DFT results

PET-OMat-S (machine-learned potential) predicts that Pt$_{2}$AgCu$_{2}$ (I4mm) has a bulk modulus B$_{0}$ of 160 GPa.
DFT-HSE06 gives bismuth niobate (Cmc2$_{1}$) (uniaxially strained by -2% along [100]) a theoretical energy gap of 3.80 eV. When unstrained BiNbO4 (phase not stated) is measured, the band gap is 2.6 eV.
DFT-PBEsol gives PbCdS$_{2}$ (P3m1) a formation energy per atom of -0.45 eV atom⁻¹.
MACE-MPA-0+D3(BJ) (machine-learned potential) predicts that C$_{2}$H$_{6}$Zn (P2$_{1}$/c) (at 4 GPa) (remark: doubtful: it relaxed to a cell whose proportions differ from the given one's by over 8%) has a lowest optical phonon frequency at Γ (imaginary shown as negative) of 62.34 1/cm.
M06-SX gives Pb$_{2}$Mg$_{2}$SSe$_{3}$ (P4mm) a theoretical energy gap of 1.70 eV.
DFT-r2SCAN predicts that La2Au6Al (P-3m1) (+1.6% uniaxial strain along [0001]) (remark: doubtful) has an energy difference ΔE with respect to the unstrained lattice of 1.124 meV per atom.
DFT-PBEsol gives MnAg$_{2}$ (C2/m) (+1% biaxial strain parallel to (010)) a density of electronic states g(E) within roughly 0.2 eV on either side of the Fermi level of 0.575 states/eV per atom, a largest local spin magnetic moment μ$_{spin}$ of 3.780 μB, an energy difference ΔE with respect to the unstrained lattice of 0.752 meV per atom and a mean biaxial stress (tension positive) of 0.695 GPa.
DFT-HSE06 gives Mg4LaGe3 (P4/mmm) an elastic modulus C$_{44}$ of 30.18 GPa, a Voigt-Reuss-Hill Poisson ratio ν$_{VRH}$ of 0.245, a polycrystalline longitudinal sound velocity of 5.043 km s⁻¹, a shear sound speed (polycrystalline) of 2.930 km s⁻¹ and a Debye temperature derived from elastic moduli of 345.4 K.
DFT-PBEsol gives Mg2SnGe2O8 (C2/m) a formation energy per atom of -2.08 eV atom⁻¹.
DFT (LDA) gives IrTa$_{2}$Ge$_{2}$ (C2/m) a density of electronic states g(E) within roughly 0.2 eV on either side of the Fermi level of 0.435 states/eV per atom.
DFT-r2SCAN predicts that MnFe8Pd3 (Pmmm) has a lowest optical phonon frequency at Γ (imaginary shown as negative) of 104.3 1/cm.
DFT-r2SCAN gives Y$_{4}$PbPTe$_{2}$ (Imma) a theoretical energy gap of 0.00 eV.